{"compound": "AlInSb2", "space_group": "P-4m2", "method": "B3PW91", "remark": "doubtful: it includes the strain energy of another functional's geometry", "E_mix (ref. InSb and AlSb, both F-43m) [meV/atom]": 7.306}